DFT results

When the reaction AsH3(g) → AsH2* + H* (dissociative adsorption) at the two atoms of the upper terrace's last dimer (bare Si and bare Si) on clean Si(001)-2×1 with rebonded SB steps (4.73 nm² cell) is calculated with r2SCAN+rVV10 (remark: the steps were kept buckled, though a level form with spins is lower in some methods), the formed As-Si bond length in the final state (FS) is 2.39 Å and the formed H-Si bond length in the final state (FS) is 1.49 Å.
When the reaction Si-H* + AsH3 → Si-AsH2* + H2 on H/Si<sub>0.5</sub>Ge<sub>0.5</sub>(100)-(2×1) (two H per dimer, one on each atom) (supercell area of 1.22 nm²) is calculated with r2SCAN+rVV10 (remark: one random arrangement of the alloy), the final-state (FS) bond length of the new As–Si bond is 2.38 Å.